crystal, case, method, remark, bond length O-Zr [Å], bond length O-Hf (to the adsorbate) [Å]
hydroxylated monoclinic ZrO2(-111) surface (4.5 bridging OH/nm²), "surface O atom (bonded to Zr, and to Hf of the adsorbate; 0.6 Å above the adsorbate-free surface's top heavy atom) beside the adsorbed product of the step O-H* + O-Hf(NMe2)3* → (O)2Hf(NMe2)2* + HNMe2 (earlier: Hf(NMe2)4 binds at O-H and loses NMe2 as HNMe2), coverage 0.75 per nm²", r2SCAN+rVV10, the product may have lower forms, 2.02, 1.93